Computed values

According to DFT-HSE06, the (110) surface of TiVO4 (C2/m) (ending in O over O and V, from the bulk band edges) has an E_vac − E_VBM of 7.02 eV.
At the DFT-r2SCAN level, a (101̄1) slab of Ba3 In4 O9 (R32, no. 155) (top layer 2 O, then Ba, from the bulk band edges) shows an E_vac − E_VBM of 5.15 eV.
At the DFT-HSE06 level, a (021) slab of Ag2 F2 O6 Se2 Zr1 (Cmce, no. 64) (top layer half a plane of Ag₂Se₄, then O, from the bulk band edges) shows an E_vac − E_VBM of 6.67 eV.
According to r2SCAN+U, a (001) slab of Mg1 Ni1 O2 (I4₁/amd, no. 141) (top layer Mg1 Ni1 O2, then Mg1 Ni1 O2, from the bulk band edges) has an E_vac − E_VBM of 5.16 eV.
According to DFT-r2SCAN, the (001) surface of Mg2B24C (P-4n2) (ending in 2 B over 10 B, from the bulk band edges) has an E_vac − E_VBM of 5.93 eV.
According to DFT-HSE06, a (101̄1) slab of Ba4 O6 Rh1 (R3̄c, no. 167) (top layer half a plane of Ba, then 2 O, from the bulk band edges) (remark: The ionisation energy lies outside the usual range, so it may be wrong) has an E_vac − E_VBM of 4.79 eV.
At the DFT-HSE06 level, the (100) surface of Y3BiO3 (C2/m) (ending in O over YBi, from the bulk band edges) shows an E_vac − E_VBM of 2.68 eV.
According to DFT-r2SCAN, the (11-20) surface of Mg3MoO6 (R3) (ending in O over 2 O, from the bulk band edges) has an E_vac − E_VBM of 7.86 eV.
At the DFT-HSE06 level, a (110) slab of magnesium heptaboride (Imma, no. 74) (top layer 2 B, then B, from the bulk band edges) shows an E_vac − E_VBM of 5.92 eV.
In the lab, PbS (Fm-3m) shows an ionisation energy of 5 eV (photoemission threshold). At the r2SCAN+rVV10 level, a (100) slab of lead sulfide (Pnma, no. 62) (top layer S, then Pb, from the bulk band edges) shows an E_vac − E_VBM of 5.10 eV.
According to r2SCAN+rVV10, a (100) slab of C₁₀H₈CoN₈O₂ (P1̄, no. 2) (top layer O₂H₂, then H, from the bulk band edges) has an E_vac − E_VBM of 4.70 eV.
According to DFT-r2SCAN, the (010) surface of marcasite-type FeSe2 (Pnnm) (ending in Se over Fe, from the bulk band edges) has an E_vac − E_VBM of 5.02 eV.